{"compound": "Ba2Al2Se5", "space_group": "P-3m1", "method": "optB88-vdW", "K0 [GPa]": 40}
{"compound": "CuIrGeS4", "space_group": "Imma", "method": "PET-OMat-S (machine-learned potential)", "K0 [GPa]": 92}